Calculated properties

monoclinic Ga2In2PSb3 (space group #8) by DFT-PBE (remark: doubtful: it includes the strain energy of another functional's geometry) -> formation energy -0.11 eV atom⁻¹